Simulation summary

I atom elimination from PbI$_4$ upon gas-phase electron capture to leave the PbI$_3$⁻ anion / B2GP-PLYP-D3(BJ)//ωB97X-D3(BJ) (remark: not checked against measurements) / reaction threshold energy from thermochemistry at 0 K: -2.68 eV